Simulation summary

| Formula | Symmetry | Case | Theory | Result |
|---|---|---|---|---|
| tetragonal Ba3Sc2Cu2O5S2 | I4/mmm | uniaxial [001] strain of -2.25%, laterally clamped | r²SCAN+D3(BJ)-ATM | lowest optical-branch frequency at the BZ center (negative for an imaginary mode) 48.65 cm^-1; average high-frequency dielectric constant 5.411; mean long-wavelength refractive index 2.326 |
| cubic PtAg3 | Pm-3m | uniaxial strain ε = +2% along [001] | r²SCAN | lowest optical-branch frequency at the BZ center (negative for an imaginary mode) 106.5 cm^-1 |
| orthorhombic Ta2PtPd | Cmmm | (001) plane strained biaxially by +1.5%, remaining dimensions unchanged | HSE06 | lowest optical-branch frequency at the BZ center (negative for an imaginary mode) 51.34 cm^-1 |
| MgBi2O6 | P42/mnm | +3% uniaxial strain along [001] | r²SCAN | lowest optical-branch frequency at the BZ center (negative for an imaginary mode) 69.30 cm^-1 |